Crystal	System	Method	Remark	Result
thermal IrSi ALD on IrSi(011) (Si termination, b < a < c) with IrCl3 as the precursor and Si2Cl6 followed by H2 as co-reactants	doses: 10 Pa for 2 s then 100 Pa for 10 s then 100 Pa for 10 s, with 5 s purges	a mean-field microkinetic model on optB88-vdW//rev-vdW-DF2 (worse than guessing on published processes)	this model missed its lab check; growth from the precursor alone may be false; some by-products' volatility is assumed; saturation is unsure, as dense layers rebuild the surface; unlimited, CVD-like growth from an endless supply of gas, off the film's composition	net per-cycle Ir growth at 300 °C 70 atoms/nm²; net per-cycle Si growth at 300 °C 1.4 atoms/nm²; net per-cycle Ir growth at 400 °C 2000 atoms/nm²; net per-cycle Si growth at 400 °C 1.7 atoms/nm²
Ir(acac)3/H2 thermal ALD process for Ir on Ir(111)	doses: 10 Pa for 2 s then 100 Pa for 10 s, with 5 s purges, acac: acetylacetonate	a mean-field microkinetic model on rev-vdW-DF2 (worse than guessing on published processes)	this model missed its lab check; the model has no sink for the precursor's carbon, so any that stays limits growth; no growth of Ir; that may be false, as this functional puts deposition too far uphill	net per-cycle Ir growth at 100 °C 0.00 atoms/nm²